Calculated properties

* tantalum titanium selenide TaTi2Se6 (C2/m, monoclinic): PBEsol+DMFT calculated energy band gap 0.00 eV
* Sc2Zr3Co2 intermetallic (C2/m, monoclinic), P = 3 GPa: N12 DOS near E_F (about ±0.2 eV) 1.193 states/eV per atom
* La8Pd2Se2S3O (C2/m), at 1.5 GPa: PBEsol DOS near E_F (about ±0.4 eV) 0.578 states/eV per atom
* VCo3 (Pm-3m), +2% biaxial strain in the (111) plane: r2SCAN calculated energy band gap 0.00 eV
* GdScSi (I4/mmm), +3% biaxial strain in the (001) plane: r2SCAN magnetization M 2.69 Bohr magnetons per atom
* ordered Ga0.2In0.8As0.4Sb0.6 (I-4m2, tetragonal): r2SCAN unit-cell parameter a 4.462 Å, c lattice constant 31.32 Å, ρ_calc 5.559 g/cm³, mean distance to the closest neighbouring atom 2.705 Å, shortest bond length from Ga to its first coordination sphere 2.561 Å, largest Ga–ligand distance in the first coordination shell 2.561 Å
* Kr (Fm-3m, cubic), P = 1 GPa: LDA+SOC directional harmonic mean hole mass ⟨1/m_h*⟩⁻¹ 1.559 m_e
* manganese cobalt zinc carbide Mn2CoZnC (P4/mmm, tetragonal): PBEsol+DMFT max. long-lived d moment (PM state) 1.988 Bohr magnetons, largest instantaneous d-shell magnetic moment 2.626 Bohr magnetons
* barium gold bismuth antimonide BaAu2BiSb (P21/m, monoclinic): PBEsol (remark: doubtful) DOS near E_F (about ±0.2 eV) 0.350 states/eV per atom
* HfZrMo4O16 (Pm), +1.6% biaxial strain in the (001) plane: HSE06 calculated min. direct gap 4.871 eV
* VFe4AlSi2 (R3m), -1.6% uniaxial strain along [0001]: CHGNet 0.3.0 (machine-learned potential) volume per atom 11.0 Å³/atom
* C18Br2F10N2S2 (P21/c, monoclinic), P = 2 GPa: HSE06+D3 calculated min. direct gap 2.942 eV
* magnesium beryllium cadmium sulfide MgBeCd4S6 (Cm, monoclinic), cell parameters taken from MgBeHg4S6: r2SCANh calculated energy band gap 2.88 eV
* uranium cobalt silicide U2Co3Si (P63/mmc, hexagonal): LDA volume per atom 13.3 Å³/atom
* calcium indium oxide Ca6In2O (Fm-3m, cubic), +2% equibiaxial strain in (110): PBEsol DOS near E_F (about ±0.2 eV) 1.051 states/eV per atom, strain energy per atom 4.668 meV per atom, average in-plane stress (tensile positive) 1.502 GPa
* TiPt6Sn intermetallic (P4/mmm, tetragonal): vdW-DF ΔE_f -0.59 eV atom⁻¹
* rubidium potassium zirconium chloride RbKZrCl6 (I-4, tetragonal): PET-OMAD-S+D3(BJ) (machine-learned potential) c44 7.34 GPa, polycrystalline Poisson's ratio ν (Hill average) 0.332, longitudinal acoustic velocity (polycrystalline average) 3.029 km/s, transverse acoustic velocity v_T in polycrystalline form 1.520 km/s, elastic Debye temperature θ_D 171.0 K
* ordered Rb1.5K0.5ZnPb (Pm, monoclinic): PET-OMAD-S (machine-learned potential) volume per atom 38.9 Å³/atom
* CaYCo intermetallic (Cmcm, orthorhombic), antiferromagnetic order between adjacent (100) planes: r2SCAN volume per atom 28.3 Å³/atom
* potassium neodymium selenide KNdSe2 (R-3m, rhombohedral): r2SCAN volume per atom 30.9 Å³/atom
* Cu9InSn2 intermetallic (P-6m2, hexagonal), cell parameters taken from Ag9InSn2: PBEsol mean distance to the closest neighbouring atom 2.535 Å, mean distance d_avg of the 12 nearest atoms from the Cu site 2.853 Å
* sodium silver hafnium telluride NaAg3HfTe4 (P-43m, cubic), +1.6% uniaxial deformation along [001]: rev-vdW-DF2 calculated min. direct gap 1.897 eV
* NiZrO3 (R-3), on the lattice of NiTiO3: HSE06 calculated energy band gap 4.22 eV
* YPd2Sn2 (I4/mmm): WC (remark: doubtful: it includes the strain energy of another functional's geometry) ΔE_f -0.66 eV atom⁻¹
* calcium titanium oxide CaTiO3 (P4mm, tetragonal): HSE06 calculated min. direct gap 4.512 eV [expt.: CaTiO3 (orthorhombic perovskite, Pnma): smallest direct gap 3.5 eV (Gamma-Gamma, approximate)]
* ordered ZnTe0.25S0.25Se0.5 (Cm, monoclinic), under uniaxial strain of +2.4% in the [010] direction, other dimensions fixed: Stillinger-Weber (force field) strain energy per atom 5.829 meV per atom, uniaxial stress (+ tensile, − compressive) 3.205 GPa
* cobalt palladium oxide CoPdO3 (R3, rhombohedral), R3 atomic arrangement with 62% mixed pairs: r2SCAN volume per atom 9.9 Å³/atom
* rubidium chloride RbCl2 (I4/mmm, tetragonal), +1.5% equibiaxial strain in (110): PET-MAD-S 1.6 (machine-learned potential) volume per atom 36.4 Å³/atom
* Ba2ScBiN6 (P4/mmm), +2.4% uniaxial strain along [110]: r2SCAN volume per atom 16.2 Å³/atom
* Ni4CoSn intermetallic (C2/m, monoclinic): PBEsol volume per atom 11.8 Å³/atom
* Ga3Al2N4P (R3m, rhombohedral), -1.2% uniaxial deformation along [0001]: PBEsol DOS near E_F (about ±0.2 eV) 0.061 states/eV per atom, strain energy per atom 1.791 meV per atom, uniaxial stress (+ tensile, − compressive) -3.833 GPa
* NbP6O12 (R-3, rhombohedral), +1.2% equibiaxial strain in (0001): r2SCAN-L calculated energy band gap 0.00 eV